Task: estimate the r2SCAN result for amorphous As2Se3 with one added Ru atom (net charge +2, mean of per-cell minimum-energy sites) (remark: a learned potential made the glass; the guest binds to a flaw of the glass in some cells).
Answer: Bader charge of Ru 0.37 e and net spin moment 0.0 μB

Q: What does ωB97M-V/SMD//B3LYP-D4 with 12 explicit outer waters give for the water-solvated [Y(C4H3O6)(H2O)5] complex (square antiprismatic, singlet, ligand bound by 1 alcohol O and 2 carboxyl O, protonated at alcohol O; ligand, in any protonation state: L-tartrate)?
A: The total intrinsic atomic orbital charge on the outer waters is -0.05 e.